With r2SCAN+rVV10, we obtain for Am2AtBr3 in No. 186 an in-plane electron effective mass m*_ab of 0.40 m0 and an electron effective mass along the c axis of 1.5 m0.
Calculations on TcTlCl4 in No. 2 with r2SCAN+rVV10 yield a net spin moment of 0.00 Bohr magnetons per atom.
With r2SCAN, we obtain for ZnFr2F5 in No. 123 a number of 3d electrons per zinc atom in filled states of 9.6, an occupied Zn 3d band centre relative to the VBM of -4.93 eV, a number of 2p electrons per fluorine atom in filled states of 5.7 and an occupied F 2p band centre relative to the VBM of -1.81 eV.
With r2SCAN, we obtain for Ni4ErB in No. 191 a modulus of elasticity in shear of 86.1 GPa, a Young's modulus of 223 GPa, a transverse contraction ratio of 0.29, a density ρ of 9.57 g/cm^3, a bulk modulus of 180 GPa and an A^U of 0.05.
With r2SCAN+rVV10, we obtain for TiAg2Tl2Se4 in No. 21 a cell volume per atom of 26.9 Å^3/atom.
Calculations on CdLi3Na3Cl8 in No. 166 with r2SCAN yield a theoretical VBM–CBM gap of 4.87 eV.
Calculations on Na2PbPaCl8 in P2/m with r2SCAN+rVV10 yield a conduction-band effective mass at 18° from the normal to the (001) plane of 30 m0 and an electron effective mass along b of 35 m0.
With r2SCAN, we obtain for IrAgF6 in No. 148 a net spin moment of 0.00 Bohr magnetons per atom.
Calculations on BaB2S4 in No. 14 with r2SCAN yield a number of 5p electrons per barium atom in filled states of 6.0, an occupied Ba 5p band centre relative to the VBM of -12.34 eV, a number of 2p electrons per boron atom in filled states of 2.3, a number of 3p electrons per sulfur atom in filled states of 4.6 and an occupied S 3p band centre relative to the VBM of -2.71 eV.
Calculations on SnZr3O8 in No. 215 with r2SCAN yield a number of 4d electrons per zirconium atom in filled states of 1.7, an occupied Zr 4d band centre relative to the VBM of -2.99 eV, a number of 5s electrons per tin atom in filled states of 0.6, an occupied Sn 5s band centre relative to the VBM of -5.93 eV, a number of 5p electrons per tin atom in filled states of 0.9 and an occupied Sn 5p band centre relative to the VBM of -3.71 eV.
With r2SCAN, we obtain for Au4PdNb5 in No. 123 a nearest-neighbour Au–Au distance of 2.85 Å, a nearest-neighbour Nb–Nb distance of 2.85 Å and a first-neighbor distance r(Nb–Pd) of 2.85 Å.
With r2SCAN, we obtain for BiCuPd6 in No. 123 a spectral reflectance R(λ) at 450 nm of 61 %, a spectral reflectance R(λ) at 550 nm of 64 %, a spectral reflectance R(λ) at 633 nm of 65 % and a spectral reflectance R(λ) at 650 nm of 65 %.